| compound | space group | method | average S-site bond length (2 nearest neighbors) [Å] |
|---|---|---|---|
| HfZrS4 | P21/m | DFT (PBEsol) | 2.569 |